Formula & System & Method & Remark & O transfer energy from the film into the electrode [eV] \\
\hline
zero-bias MIM junction of FE Hf$_{0.5}$Zr$_{0.5}$O$_2$(001) (Pca2_1) with V(110) on both sides & 8 cation planes thick, ordered alloy, bcc V strained to fit the film, abrupt single-domain model, polarization counted from cubic fluorite, polarized from bottom to top, with one O moved from the film's outermost layer into the electrode at the top interface, one per 79 Å², neutral cell & r²SCAN+rVV10 & this method missed its lab check & 0.44 \\
zero-bias MIM junction of FE HfO$_2$(001) (Pca2_1) with Pt(110) on both sides & 8 cation planes thick, fcc Pt strained to fit the film, abrupt single-domain model, polarization counted from cubic fluorite, polarized from bottom to top, with one O moved from the film's outermost layer into the electrode at the top interface, one per 79 Å², neutral cell & PBEsol on r²SCAN+rVV10 geometries & the same calculation in r2SCAN+rVV10 missed its lab check; the electrode is strained by up to 6.2%; an electrode reconstructed; the defect may be spread over several sites & 3.76 \\
short-circuited NiSi$_2$(110)/HfO$_2$(001)/NiSi$_2$(110) capacitor with a ferroelectric Pca2_1 film & 8 cation planes thick, fluorite-type NiSi2 strained to fit the film, abrupt single-domain model, polarization counted from cubic fluorite, polarized from bottom to top, with one O moved from the film's outermost layer into the electrode at the top interface, one per 79 Å², neutral cell & PBEsol with a finer k-mesh on r²SCAN+rVV10 geometries & the same calculation in r2SCAN+rVV10 missed its lab check; includes a change in the film far from the defect & 2.89 \\
short-circuited IrAl(110)/ZrO$_2$(001)/IrAl(110) capacitor with a ferroelectric Pca2_1 film & 8 cation planes thick, CsCl-type IrAl strained to fit the film, abrupt single-domain model, polarization counted from cubic fluorite, polarized from bottom to top, with one O moved from the film's outermost layer into the electrode at the bottom interface, one per 80 Å², neutral cell & r²SCAN+rVV10 & this method missed its lab check; an electrode reconstructed & 2.42 \\